First-principles data

Formula  Symmetry  Case  Method  Result
monoclinic MgGeO3  P21/m, monoclinic  at 300 K  r²SCAN+rVV10  lattice contribution to the thermal conductivity parallel to a 15 W/(m K); lattice thermal conductivity along the b axis 39 W/(m K); κph ∥ c 5.5 W/(m K)
triclinic Y4CoCr3O12  P-1, triclinic  at 300 K  r²SCAN+U  phonon thermal conductivity 9.9 W/(m K); κL (isotopically pure) 9.9 W/(m K); κ_lat (grain size 100 nm) 5.8 W/(m K); phonon thermal diffusivity 3.4 mm²/s; constant-volume heat capacity 2.91 MJ/(m³ K); specific-heat-weighted anharmonic phonon linewidth in percent of frequency 1.3